DFT results

formula & theory & remark & dissociation energy at 0 K [eV] \\
\hline
the gas-phase dissociation TiI2⁻ → TiI + I⁻ & ωB97M-V//ωB97X-D3(BJ) & not checked against measurements; a ground state's spin is unsure & 2.27 \\
the gas-phase dissociation SiH2MeCl⁺ → SiHMeCl + H⁺ & ωB97M-V//ωB97X-D3(BJ) & not checked against measurements & 6.95 \\
gas-phase dissociation TaMeCl4⁻ → TaMeCl3 + Cl⁻ & ωB97M-V//ωB97X-D3(BJ) & not checked against measurements & 2.50 \\
the gas-phase dissociation HfF2Cl⁺ → HfF2 + Cl⁺ & ωB97M-V//ωB97X-D3(BJ) & not checked against measurements; the spin-orbit correction may lower a closed shell slightly too much & 10.05 \\
reaction TaFCl$_4$⁺(g) → TaCl$_4$⁺(g) + F(g) & ωB97M-V//ωB97X-D3(BJ) & not checked against measurements & 2.04 \\
gas-phase fragmentation of WO(OH)2⁺ to O⁺ and neutral W(OH)2 & ωB97M-V//ωB97X-D3(BJ) & not checked against measurements; a ground state's spin is unsure & 13.20 \\
reaction RuO(OH)$_2$⁺(g) → Ru(OH)$_2$⁺(g) + O(g) & ωB97M-V//ωB97X-D3(BJ) & not checked against measurements; a ground state's spin is unsure & 3.85 \\
loss of neutral CO from Mo(CO)3(PF3)⁻ to form Mo(CO)2(PF3)⁻ in the gas phase & ωB97M-V//ωB97X-D3(BJ) & not checked against measurements & 1.91 \\